formula & symmetry & system & experiment & functional & remark & magnetic moment [μB/atom] \\
\hline
Mn4Fe5Si3 & Imm2 & - & - & PBEsol & - & 0.64 \\
Ba4ZrTaRu2O12 & R-3m & +0.5% biaxial strain in the (0001) plane & - & r2SCAN & - & 0.15 \\
CoIrSi & P63/mmc & on the lattice of CoNiSi & - & optB88-vdW & - & 0.00 \\
Mg2Co3Ga & R-3m & - & - & MS-PBEl & - & 0.70 \\
Ni & Fm-3m & +0.5% biaxial strain in the (110) plane & unstrained Ni (Fm-3m): saturation moment per atom 0.6 μB (bulk value) & PBEsol & - & 0.60 \\
MnHfF6 & R-3 & - & - & r2SCAN & - & 0.62 \\
MnNiP & P4/nmm & - & - & WC & - & 0.67 \\
Co3PdNi4 & C2/m & +2% biaxial strain in the (100) plane, other dimensions held & - & PBEsol & - & 1.02 \\
Ti3FePdNi3 & P4mm & on the lattice of Mn3FePdNi3 & - & PBEsol & - & 0.42 \\
FeCoSn4 & I422 & - & - & MVS & - & 0.41 \\
Fe5Ir & Cmmm & - & - & PBEsol & - & 2.16 \\
CuNi2IO6 & R3 & - & - & HISS & - & 0.40 \\
Ba3FeSb2O6 & P-3m1 & - & - & PBEsol+SOC & - & 0.34 \\
SrCoGaO6 & P312 & on the lattice of SrIrGaO6 & - & PBEsol & - & 0.44 \\
PrRhSi & P4/nmm & on the lattice of PrCoSi & - & PBEsol+SOC & - & 0.74 \\
NbMoF6 & Fm-3m & - & - & EV93 & - & 0.12 \\
Ce2AgAuGe2 & P3m1 & - & - & WC & - & 0.33 \\
FeCoAl4O8 & F-43m & - & - & PBEsol & not the ground state & 0.50 \\
Li3UO4 & Pmmm & - & - & r2SCAN & - & 0.12 \\
C15 ZrFe2 & - & - & saturation moment per atom 1.07 μB (C15) & MS-B86bl & - & 1.09 \\
BaMoV2O8 & P-3m1 & - & - & PBEsol & - & 0.14 \\
Sr3Ru2O7 & I4/mmm & -2% biaxial strain in the (110) plane & - & PBEsol & - & 0.31 \\
VCo5Ga6 & Immm & +3% biaxial strain in the (010) plane, other dimensions held & - & PBEsol & - & 0.26 \\
C14H10Br4FeS9 & P-1 & - & - & HSE06+D3(BJ) & - & 0.13 \\
BaCo2Si & Pmmn & - & - & WC & - & 0.59 \\
Hf2ZrCo3 & P4/mmm & - & - & PBEsol & doubtful & 0.22 \\
EuAu & Cmcm & +0.8% biaxial strain in the (001) plane & - & r2SCAN & - & 3.64 \\
MnCo2InN & P4/mmm & +1.6% uniaxial strain along [001] & - & r2SCAN & - & 1.05 \\
HfZr2CrC4 & P-1 & C2/m order & - & r2SCAN & - & 0.24 \\
LaMn2SiN & Cmcm & -0.75% uniaxial strain along [100] & - & PBEsol & - & 0.00 \\
MnRh2Ga & Fm-3m & spins up-up-down-down & - & LDA & - & 0.00 \\
GdPdSn2 & P4/nmm & - & - & PBEsol & - & 1.77 \\